Calculated properties

| crystal | case | functional | remark | result |
|---|---|---|---|---|
| gaseous S(NH2)2 | name: diamidosulfur | B2GP-PLYP-D3(BJ)//ωB97X-D3(BJ) | not checked against measurements | VIE 9.09 eV; adiabatic ionization potential 8.00 eV |
| α-PbO2-type polymorph of TiO2 with 1 substitutional Sr (Ti site) and 1 O vacancy per 8 TiO2 units | lowest-energy configuration found, zero stress | GGA-PBEsol | the same calculation in r2SCAN+rVV10 missed its lab check; the α-PbO2-type cell is probably only metastable; the α-PbO2-type cell is partly reconstructed; these methods wrongly put other TiO2 phases below rutile; the α-PbO2-type cell's phonons weren't tested | E − E_rutile -27.5 meV per formula unit |
| CO adsorbed on the clean Mo(110) surface | molecular adsorption, coverage 0.89 nm⁻² | r²SCAN+rVV10 | - | q_ads (Bader, net) -1.14 e; adsorbate-induced work function change 0.08 eV |
| gaseous HfCl4(py) | name: tetrachloro(pyridine)hafnium | binary-encounter-Bethe (BEB) theory on Hartree-Fock orbitals with an ωB97M-V threshold | not checked against measurements; Hartree-Fock's electronic state may differ from DFT's | total ionisation cross section σ_ion for 100 eV electrons 25.8 Å²; total ionisation cross section σ_ion for 200 eV electrons 20.5 Å²; total ionisation cross section σ_ion for 500 eV electrons 12.0 Å²; total ionisation cross section σ_ion for 1000 eV electrons 7.25 Å² |